Computed values

Crystal, Space group, Method, Remark, Result
BaMoF6, R-3, TASK, -, magnetic moment 0.25 μ_B/atom
layered perovskite rubidium tetrafluoromanganate(II), -, HSE06+BSE, not the ground state, binding energy of the lowest Q = 0 exciton 1.760 eV; n at 589 nm including e–h interaction 1.484